Crystal & Space group & System & Method & Result \\
\hline
Zn7S4Se3 & R3m & +1.5% biaxial strain in the (0001) plane, other dimensions held & GGA-PBE & strain energy 4.429 meV per atom; mean in-plane normal stress in the tension-positive convention 2.116 GPa \\
TiPtSi & Pnma, orthorhombic & under biaxial strain of +1.6% in the (001) plane, other dimensions fixed & PET-OMAD-S (machine-learned potential) & strain energy 9.317 meV per atom; mean in-plane normal stress in the tension-positive convention 6.159 GPa \\
SiO2 & Ima2, orthorhombic & (001) plane strained biaxially by -0.8% & GGA-PBEsol & strain energy 1.047 meV per atom; mean in-plane normal stress in the tension-positive convention -0.822 GPa \\
PbPdO2 & Imma, orthorhombic & -0.75% uniaxial strain parallel to [001] & GGA-PBE & strain energy 0.141 meV per atom; tension-positive uniaxial stress -0.300 GPa \\